Calculated properties

crystal  case  functional  remark  result
the aqueous cleavage of the Sn-O bond of Sn(OH)3-OSn(OH)2CH3 (a cluster model of a tin-oxo resist) by HF  3 further explicit waters, etchant at 1 mol/L, a path on which the metal first binds the new group  LC-ωPBE-D3(BJ)/SMD//B3LYP-D4  this method missed its lab check; includes the metal's uptake of water; the metal may hold too few waters; forms with a further bridge, which can be much lower, were left out  ΔGRC relative to isolated reactants (T = 25 °C) -14.7 kJ mol⁻¹; Gibbs energy of activation Δ‡G for TS1 measured from the isolated reactants (formation of the Sn-F bond, 25 °C) -1.5 kJ mol⁻¹; ΔG for forming the first intermediate, with the bond unbroken and a new non-water ligand on the metal, from the separate reactants at 25 °C -60.9 kJ mol⁻¹; Gibbs free energy of the second transition state (H transfer) relative to the separated reactants at 25 °C -32.5 kJ mol⁻¹; ΔG of the second intermediate vs. separated reactants (bond intact, new ligand other than H2O on the metal, 25 °C) -69.2 kJ mol⁻¹; ΔGPC relative to isolated reactants (T = 25 °C) -38.0 kJ mol⁻¹
the aqueous cleavage of the In-As bond of InCl2(H2O)-AsH2 (a cluster model of InAs) by HBr  3 further explicit waters, etchant at 1 mol/L, its parts already together, a path on which the metal first binds the new group  ωB97M-V/SMD//B3LYP-D4  this method missed its lab check; includes the metal's uptake of water; the metal may hold too few waters  ΔGRC relative to isolated reactants (T = 25 °C) 16.5 kJ mol⁻¹; Gibbs energy of activation Δ‡G for TS1 measured from the isolated reactants (formation of the In-Br bond, 25 °C) 28.6 kJ mol⁻¹; ΔG for forming the first intermediate, with the bond unbroken and a new non-water ligand on the metal, from the separate reactants at 25 °C -12.9 kJ mol⁻¹; Gibbs free energy of the second transition state (H transfer) relative to the separated reactants at 25 °C 37.9 kJ mol⁻¹; ΔG of the second intermediate vs. separated reactants (bond intact, new ligand other than H2O on the metal, 25 °C) -10.8 kJ mol⁻¹; ΔG(separated reactants → In-As cleavage TS3) at 25 °C -2.4 kJ mol⁻¹
the aqueous oxidation of the Si-H bond of Si(SiH3)2F-H (a cluster model of silicon) by H2O2 with HF  3 further explicit waters, etchant at 1 mol/L, its parts already together, one-step oxidation  ωB97M-V/SMD//B3LYP-D4  this method missed its lab check  ΔGRC relative to isolated reactants (T = 25 °C) 20.0 kJ mol⁻¹; free energy barrier from the separated reactants at 25 °C for forming Si–O and H–O bonds and breaking Si–H and O–O bonds with transfer of 4 H 103.2 kJ mol⁻¹; ΔGPC relative to isolated reactants (T = 25 °C) -423.8 kJ mol⁻¹
Si-O hydrolysis in Si(NH2)2(OH)-OSiH3 (SiON cluster model, aqueous, H3PO4-assisted)  3 further explicit waters, etchant at 1 mol/L, associative path  PBE0-D3(BJ)/SMD//B3LYP-D4  this method missed its lab check  ΔGRC relative to isolated reactants (T = 25 °C) -12.0 kJ mol⁻¹; ΔG(INT1, adduct) at 25 °C relative to separated reactants -35.4 kJ mol⁻¹; Gibbs free energy of the second transition state (H transfer) relative to the separated reactants at 25 °C -22.0 kJ mol⁻¹; Gibbs energy ΔG of the 2nd intermediate (addition complex) relative to the infinitely separated reactants at 25 °C -62.2 kJ mol⁻¹; free-energy change at 25 °C on going from the isolated reactants to the third transition state (formation of the Si-O bond) -25.3 kJ mol⁻¹; free energy of adduct intermediate IM3 with respect to the isolated reactants at 25 °C -51.3 kJ mol⁻¹
the aqueous oxidation of the Ge-Si bond of GeH(SiH3)2-SiH3 (a cluster model of SiGe) by H2O2  3 further explicit waters, etchant at 1 mol/L, one-step oxidation  LC-ωPBE-D3(BJ)/SMD//B3LYP-D4  this method missed its lab check  ΔGRC relative to isolated reactants (T = 25 °C) 31.3 kJ mol⁻¹; Gibbs energy of the transition state relative to the separated reactants (Ge-O forms, Si-O forms, Ge-Si breaks, O-O breaks and 4 H transfers, 25 °C) 148.4 kJ/mol; ΔGPC relative to isolated reactants (T = 25 °C) -382.1 kJ mol⁻¹
neutral Si–N hydrolysis of Si(NH2)3-N(SiH3)2 (Si3N4 cluster model) in water  3 further explicit waters, in pure water, associative path  r2SCAN-D4/SMD//B3LYP-D4  this method missed its lab check  ΔGRC relative to isolated reactants (T = 25 °C) 6.6 kJ mol⁻¹; Gibbs energy of activation Δ‡G for TS1 measured from the isolated reactants (formation of the Si-O bond, 25 °C) 71.5 kJ mol⁻¹; ΔG(INT1, adduct) at 25 °C relative to separated reactants -7.6 kJ mol⁻¹; Gibbs energy ΔG of the 2nd intermediate (addition complex) relative to the infinitely separated reactants at 25 °C 42.2 kJ mol⁻¹; ΔG(separated reactants → Si-N cleavage TS3) at 25 °C 50.6 kJ mol⁻¹; ΔGPC relative to isolated reactants (T = 25 °C) -58.1 kJ mol⁻¹
aqueous cleavage of the B-N bond of B(OH)2-NHB(NH2)2 (a cluster model of boron nitride) by water (helped by H3PO4)  3 further explicit waters, etchant at 1 mol/L, associative path  PBE0-D3(BJ)/SMD//B3LYP-D4  this method missed its lab check  ΔGRC relative to isolated reactants (T = 25 °C) -12.6 kJ mol⁻¹; Gibbs energy of activation Δ‡G for TS1 measured from the isolated reactants (formation of the B-O bond, 25 °C) 36.7 kJ mol⁻¹; ΔG(INT1, adduct) at 25 °C relative to separated reactants 12.8 kJ mol⁻¹; Gibbs energy ΔG of the 2nd intermediate (addition complex) relative to the infinitely separated reactants at 25 °C -1.4 kJ mol⁻¹; ΔG(separated reactants → B-N cleavage TS3) at 25 °C 15.7 kJ mol⁻¹; ΔGPC relative to isolated reactants (T = 25 °C) -32.2 kJ mol⁻¹
the aqueous cleavage of the Si-N bond of Si(OH)3-N(CH3)2 (a cluster model of SiCN) by HF  3 further explicit waters, etchant at 1 mol/L, associative path  ωB97M-V/SMD//B3LYP-D4  this method missed its lab check  ΔGRC relative to isolated reactants (T = 25 °C) -16.3 kJ mol⁻¹; Gibbs energy of activation Δ‡G for TS1 measured from the isolated reactants (formation of the Si-F bond, 25 °C) -7.7 kJ mol⁻¹; free energy ΔG of the reaction intermediate referenced to infinitely separated reactants (adduct, 25 °C) -56.5 kJ mol⁻¹; Gibbs free energy of TS2 (Si–N bond cleavage with H transfer) relative to the separated reactants at 25 °C -38.0 kJ mol⁻¹; ΔGPC relative to isolated reactants (T = 25 °C) -75.0 kJ mol⁻¹
aqueous cleavage of the Si-O bond of SiH-O at a corner of the cage Si4O6, whose other corners bear H (a cluster model of hydrogen silsesquioxane) by HF  3 further explicit waters, etchant at 1 mol/L, associative path  PBE0-D3(BJ)/SMD//B3LYP-D4  this method missed its lab check  ΔGRC relative to isolated reactants (T = 25 °C) 30.1 kJ mol⁻¹; Gibbs free energy difference ΔG at 25 °C of transition state 1 (Si-F formation accompanied by H transfer) with respect to the sum of the isolated reactants 39.1 kJ mol⁻¹; free energy ΔG of the reaction intermediate referenced to infinitely separated reactants (adduct, 25 °C) 24.9 kJ mol⁻¹; ΔGPC relative to isolated reactants (T = 25 °C) -54.6 kJ mol⁻¹
the aqueous oxidation of the Si-Si bond of Si(OH)3-SiH3 (a cluster model of silicon) by H2O2  4 further explicit waters, etchant at 1 mol/L, multistep oxidation  ωB97M-V/SMD//B3LYP-D4  this method missed its lab check  ΔGRC relative to isolated reactants (T = 25 °C) 14.9 kJ mol⁻¹; free energy ΔG of the reaction intermediate referenced to infinitely separated reactants (adduct, 25 °C) 70.5 kJ mol⁻¹; G_rel of TS2 (Si–O formation, Si–Si and O–O scission, 2 × H transfer, 25 °C, zero at isolated reactants) 95.8 kJ mol⁻¹; ΔGPC relative to isolated reactants (T = 25 °C) -540.3 kJ mol⁻¹
aqueous-phase Si–Si bond scission by water (aided by NH3) in the Si(OH)3-SiH3 cluster model of Si  3 further explicit waters, etchant at 1 mol/L, associative path  r2SCAN-D4/SMD//B3LYP-D4  this method missed its lab check  ΔGRC relative to isolated reactants (T = 25 °C) 1.7 kJ mol⁻¹; Gibbs energy of activation Δ‡G for TS1 measured from the isolated reactants (formation of the Si-O bond, 25 °C) 52.1 kJ mol⁻¹; ΔG(INT1, adduct) at 25 °C relative to separated reactants 37.7 kJ mol⁻¹; ΔG(TS2, Si–Si cleavage) vs. separated reactants at 25 °C 49.6 kJ mol⁻¹; Gibbs free energy of the second intermediate (bond cleaved, new group on the central atom) relative to the separated reactants at 25 °C 12.4 kJ mol⁻¹; free energy of the H-transfer transition state TS3 relative to the isolated reactants at 25 °C 9.3 kJ mol⁻¹
aqueous Si(OH)3-NHSi(CH3)3 + F⁻ reaction (Si–N cleavage, SiCN cluster model)  3 further explicit waters, etchant at 1 mol/L, associative path  ωB97M-V/SMD//B3LYP-D4  this method missed its lab check  ΔGRC relative to isolated reactants (T = 25 °C) 17.0 kJ mol⁻¹; ΔG(INT1, adduct) at 25 °C relative to separated reactants 41.2 kJ mol⁻¹; Gibbs free energy of the second transition state (H transfer) relative to the separated reactants at 25 °C 68.5 kJ mol⁻¹; Gibbs energy ΔG of the 2nd intermediate (addition complex) relative to the infinitely separated reactants at 25 °C 52.2 kJ mol⁻¹; free energy of the H-transfer transition state TS3 relative to the isolated reactants at 25 °C 52.5 kJ mol⁻¹; free energy of adduct intermediate IM3 with respect to the isolated reactants at 25 °C 39.8 kJ mol⁻¹
aqueous-phase Si–Si bond scission by water (aided by NH3) in the SiH(SiH3)2-SiH3 cluster model of Si  3 further explicit waters, etchant at 1 mol/L, associative path  ωB97M-V/C-PCM//B3LYP-D4  this method missed its lab check  ΔGRC relative to isolated reactants (T = 25 °C) 38.6 kJ mol⁻¹; Gibbs energy of activation Δ‡G for TS1 measured from the isolated reactants (formation of the Si-O bond, 25 °C) 84.8 kJ mol⁻¹; ΔG(INT1, adduct) at 25 °C relative to separated reactants 74.0 kJ mol⁻¹; ΔG(TS2, Si–Si cleavage) vs. separated reactants at 25 °C 105.8 kJ mol⁻¹; Gibbs free energy of the second intermediate (bond cleaved, new group on the central atom) relative to the separated reactants at 25 °C 89.9 kJ mol⁻¹; free energy of the H-transfer transition state TS3 relative to the isolated reactants at 25 °C 95.7 kJ mol⁻¹
aqueous-phase scission of the indium–oxygen bond in In(OH)2(H2O)-OIn(OH)2(H2O) (a molecular model for In2O3) by the H2PO4⁻ ion  3 further explicit waters, etchant at 1 mol/L, a path on which the metal first binds the new group  ωB97M-V/C-PCM//B3LYP-D4  this method missed its lab check; includes the metal's uptake of water; the metal may hold too few waters; forms with a further bridge, which can be much lower, were left out  ΔGRC relative to isolated reactants (T = 25 °C) -36.5 kJ mol⁻¹; Gibbs energy of activation Δ‡G for TS1 measured from the isolated reactants (formation of the In-O bond, 25 °C) -46.4 kJ mol⁻¹; ΔG for forming the first intermediate, with the bond unbroken and a new non-water ligand on the metal, from the separate reactants at 25 °C -114.1 kJ mol⁻¹; G_rel of the second TS (H transfer and In–O bond formation, 25 °C, zero at the isolated reactants) -109.7 kJ mol⁻¹; ΔG of the second intermediate vs. separated reactants (bond intact, new ligand other than H2O on the metal, 25 °C) -111.1 kJ mol⁻¹; ΔG(separated reactants → In-O cleavage TS3) at 25 °C -52.7 kJ mol⁻¹
aqueous cleavage of the Si-Cl bond of Si(SiH3)3-Cl (a cluster model of silicon after a halogen's etch) by water (helped by F⁻)  3 further explicit waters, etchant at 1 mol/L, direct path with no adduct  LC-ωPBE-D3(BJ)/SMD//B3LYP-D4  this method missed its lab check  ΔGRC relative to isolated reactants (T = 25 °C) 28.2 kJ mol⁻¹; ΔGPC relative to isolated reactants (T = 25 °C) -10.3 kJ mol⁻¹
aqueous-phase H2O2 oxidation of the Si-Si bond in SiH2-Si on a silicon (100) surface modeled by an edge of a ten-atom silicon cage with H termination  3 further explicit waters, etchant at 1 mol/L, multistep oxidation  r2SCAN-D4/SMD//B3LYP-D4  this method missed its lab check  ΔGRC relative to isolated reactants (T = 25 °C) 28.4 kJ mol⁻¹; Gibbs free energy of the intermediate (bond intact) relative to the separated reactants at 25 °C 90.7 kJ mol⁻¹; Gibbs free energy of TS2 (Si–O bond formation, Si–Si and O–O bond cleavage) relative to the separated reactants at 25 °C 102.0 kJ mol⁻¹; ΔGPC relative to isolated reactants (T = 25 °C) -428.2 kJ mol⁻¹
aqueous reaction of HF plus H3O⁺ with B(OH)F-OSi(OH)3 (a cluster representing borosilicate glass) that breaks the B-O bond  3 further explicit waters, etchant at 1 mol/L, its parts already together, associative path  PBE0-D3(BJ)/SMD//B3LYP-D4  this method missed its lab check  ΔGRC relative to isolated reactants (T = 25 °C) 21.0 kJ mol⁻¹; Gibbs free energy difference ΔG at 25 °C of transition state 1 (B-F formation accompanied by H transfer) with respect to the sum of the isolated reactants 34.4 kJ mol⁻¹; ΔG(INT1, adduct) at 25 °C relative to separated reactants 4.2 kJ mol⁻¹; Gibbs free energy of the second transition state (H transfer) relative to the separated reactants at 25 °C 13.0 kJ mol⁻¹; Gibbs energy ΔG of the 2nd intermediate (addition complex) relative to the infinitely separated reactants at 25 °C 9.4 kJ mol⁻¹; ΔGPC relative to isolated reactants (T = 25 °C) -4.0 kJ mol⁻¹
wet-etch reaction in which NH3 in water breaks the Si-Si bond of silicon modeled as a Si(SiH3)F2-SiH3 cluster  3 further explicit waters, etchant at 1 mol/L, associative path  r2SCAN-D4/SMD//B3LYP-D4  this method missed its lab check  ΔGRC relative to isolated reactants (T = 25 °C) 24.6 kJ mol⁻¹; Gibbs energy of the first transition state relative to the separated reactants (Si-N forms and Si-O forms, 25 °C) 62.5 kJ/mol; ΔG(INT1, adduct) at 25 °C relative to separated reactants 34.4 kJ mol⁻¹; ΔG(TS2, Si–Si cleavage) vs. separated reactants at 25 °C 87.0 kJ mol⁻¹; Gibbs free energy of the second intermediate (bond cleaved, new group on the central atom) relative to the separated reactants at 25 °C 77.4 kJ mol⁻¹; ΔGPC relative to isolated reactants (T = 25 °C) -99.6 kJ mol⁻¹
aqueous-phase scission of the gallium–oxygen bond in GaF2(H2O)-OGa(OH)2(H2O) (a molecular model for Ga2O3) by H3PO4  3 further explicit waters, etchant at 1 mol/L, a path on which the metal first binds the new group  LC-ωPBE-D3(BJ)/SMD//B3LYP-D4  this method missed its lab check; includes the metal's uptake of water; the metal may hold too few waters; forms with a further bridge, which can be much lower, were left out  ΔGRC relative to isolated reactants (T = 25 °C) -19.8 kJ mol⁻¹; Gibbs energy of activation Δ‡G for TS1 measured from the isolated reactants (formation of the Ga-O bond, 25 °C) 6.4 kJ mol⁻¹; ΔG for forming the first intermediate, with the bond unbroken and a new non-water ligand on the metal, from the separate reactants at 25 °C -22.2 kJ mol⁻¹; Gibbs energy ΔG at 25 °C of transition state 2 (3 hydrogen transfers) referenced to infinitely separated reactants -17.2 kJ mol⁻¹; ΔG of the second intermediate vs. separated reactants (bond intact, new ligand other than H2O on the metal, 25 °C) -48.5 kJ mol⁻¹; ΔG(separated reactants → Ga-O cleavage TS3) at 25 °C -7.6 kJ mol⁻¹
Ga–As oxidation by H2O2(aq) in GaAs modeled as the Ga(OH)2(H2O)-AsH2 cluster  no further explicit waters, etchant at 1 mol/L, multistep oxidation  PBE0-D3(BJ)/SMD//B3LYP-D4  this method missed its lab check; includes the metal's uptake of water; the metal may hold too few waters  ΔGRC relative to isolated reactants (T = 25 °C) 11.2 kJ mol⁻¹; Gibbs energy of the first transition state relative to the separated reactants (Ga-O forms, Ga-O breaks and H transfer, 25 °C) 62.6 kJ/mol; relative Gibbs energy ΔG of the intermediate (bond uncleaved, incoming non-water group bound to the metal, 25 °C, separated reactants as zero) 11.7 kJ mol⁻¹; Gibbs energy of the second transition state relative to the separated reactants (Ga-O forms, As-O forms, Ga-As breaks, O-O breaks and 2 H transfers, 25 °C) 102.2 kJ/mol; ΔGPC relative to isolated reactants (T = 25 °C) -293.7 kJ mol⁻¹
the aqueous cleavage of the Si-O bond of Si(OH)3-OSiH3 (a cluster model of SiO2) by HF2⁻  2 further explicit waters, etchant at 1 mol/L, associative path  ωB97M-V/SMD//B3LYP-D4  this method missed its lab check  ΔGRC relative to isolated reactants (T = 25 °C) 1.4 kJ mol⁻¹; Gibbs energy of activation Δ‡G for TS1 measured from the isolated reactants (formation of the Si-F bond, 25 °C) 38.8 kJ mol⁻¹; ΔG(INT1, adduct) at 25 °C relative to separated reactants 25.7 kJ mol⁻¹; Gibbs free energy of the second transition state (H transfer) relative to the separated reactants at 25 °C 34.2 kJ mol⁻¹; Gibbs energy ΔG of the 2nd intermediate (addition complex) relative to the infinitely separated reactants at 25 °C 33.2 kJ mol⁻¹; ΔG(separated reactants → Si-O cleavage TS3) at 25 °C 40.6 kJ mol⁻¹
aqueous-phase scission of the silicon–germanium bond in SiH2F-GeH3 (a molecular model for SiGe) by the HF2⁻ ion  3 further explicit waters, etchant at 1 mol/L, associative path  ωB97M-V/C-PCM//B3LYP-D4  this method missed its lab check  ΔGRC relative to isolated reactants (T = 25 °C) 24.8 kJ mol⁻¹; ΔG(INT1, adduct) at 25 °C relative to separated reactants 6.3 kJ mol⁻¹; relative free energy of TS2 at 25 °C (Si-Ge cleavage, separated reactants taken as zero) 43.3 kJ mol⁻¹; Gibbs free energy of the second intermediate (bond cleaved, new group on the central atom) relative to the separated reactants at 25 °C 34.8 kJ mol⁻¹; ΔG(25 °C) for separated reactants → TS3 (H transfer accompanying Si–F formation) 38.7 kJ mol⁻¹; Gibbs free energy of intermediate 3 (bond cleaved, new group on the central atom) relative to the separated reactants at 25 °C 26.3 kJ mol⁻¹
aqueous SiH2(SiH3)–F + H2O reaction (Si–F cleavage, cluster model of Si following a halogen etch)  3 further explicit waters, in pure water, associative path  ωB97M-V/SMD//B3LYP-D4  this method missed its lab check  ΔGRC relative to isolated reactants (T = 25 °C) 18.0 kJ mol⁻¹; ΔG(INT1, adduct) at 25 °C relative to separated reactants 15.8 kJ mol⁻¹; Gibbs energy ΔG of the 2nd intermediate (addition complex) relative to the infinitely separated reactants at 25 °C 66.5 kJ mol⁻¹; ΔGPC relative to isolated reactants (T = 25 °C) 32.1 kJ mol⁻¹
combined attack of HF and H3O⁺ in water that cleaves the Zr–N bond of the oxidized zirconium nitride surface model Zr(OH)3-NH2  3 further explicit waters, etchant at 1 mol/L, its parts already together, a path on which the metal first binds the new group  LC-ωPBE-D3(BJ)/SMD//B3LYP-D4  this method missed its lab check; includes the metal's uptake of water; the metal may hold too few waters  ΔGRC relative to isolated reactants (T = 25 °C) -158.9 kJ mol⁻¹; Gibbs energy of activation Δ‡G for TS1 measured from the isolated reactants (formation of the Zr-F bond, 25 °C) -110.5 kJ mol⁻¹; relative Gibbs energy ΔG of the intermediate (bond uncleaved, incoming non-water group bound to the metal, 25 °C, separated reactants as zero) -182.5 kJ mol⁻¹; relative free energy of TS2 at 25 °C (Zr-N cleavage, separated reactants taken as zero) -137.9 kJ mol⁻¹; ΔGPC relative to isolated reactants (T = 25 °C) -192.7 kJ mol⁻¹